Simulation summary

Formula; Space group; Case; Method; εzz (z normal to the (0001) plane) [%]
trigonal ordered Bi2SbTe2.5Se0.5; No. 156; +2% (0001) biaxial strain; PBE+D3(BJ); -2.264
2H delafossite copper gallium oxide; -; -1% (0001) biaxial strain; PBE; 0.411
Sn3Si; P3m1; -2% biaxial strain in the (0001) plane; PBE; 0.949
trigonal ordered Ge0.25Si0.75O2; No. 143; -1% (0001) biaxial strain; r2SCAN; 0.252
trigonal ordered MoSSe0.5Te0.5; No. 156; -3% (0001) biaxial strain; PBE+D3(BJ); 1.187
trigonal Nb3TiC2N2; No. 156; +1% (0001) biaxial strain; r2SCAN; -0.300
rhombohedral NiBrI; No. 160; +3% (0001) biaxial strain; PBE+D3(BJ); -1.883
rhombohedral InAlO3; No. 167; +1% (0001) biaxial strain; PBE; -0.575